compound & case & functional & remark & saddle-point energy with respect to the gaseous reactant [eV] \\
\hline
dissociation of adsorbed (CH3)3CNH2 into adsorbed CH3C(CH2)(CH3)NH2 and H on CH2CHCH2-precovered Ru(0001) (2.9 CH2CHCH2 per nm²) & 1.02 nm² cell & optB88-vdW//rev-vdW-DF2 & the same calculation in rev-vdW-DF2 missed its lab check on clean surfaces' barriers; any barrier to entering the layer is left out & -0.20 \\